the (41-53) twin boundary in WC-type TaN by r2SCAN (remark: not checked against measurements; a lower structure may exist; the cut leaves faces that lie above the crystal's plain ones) → work of separation 3.94 J/m²
the Pd3Si-terminated Fe2P-type Pd2Si(0001) / 7.4 F atoms per nm² / Pd3Si2-terminated Fe2P-type Pd2Si(0001) junction, listed from the bottom up, close-packed rows parallel, the two leads twinned by r2SCAN (remark: this method missed its lab check; an idealized interface; the parted faces rebuild; a lower structure may exist) → work of separation (at the weakest cut) 1.60 J/m²
the (21-31) twin boundary in hcp Ti by RPBE (remark: not checked against measurements; may depend on the cell's size; the boundary is a wide layer) → work of separation 3.10 J/m²
hcp Ru(0001)–H–Ru(0001) junction with 3.5 H atoms per nm², listed in order from bottom to top, close-packed rows aligned in plane by r2SCAN (remark: this method missed its lab check; an idealized interface) → work of separation (at the weakest cut) 5.11 J/m²
the Σ83 (735)[11-2] symmetric tilt grain boundary in rock-salt ZrN by r2SCAN (remark: not checked against measurements) → work of separation 2.84 J/m²